Computed values

Crystal  Space group  Method  Result
rhombohedral Zr3N2  R-3m  PBEsol  DOS near EF (about ±0.2 eV) 0.557 states/eV per atom
cubic Ni7Mn  Fm-3m  TM  DOS near EF (about ±0.2 eV) 1.035 states/eV per atom; degree of spin polarisation around EF -63.56 %; maximum atom-resolved spin moment 3.322 μB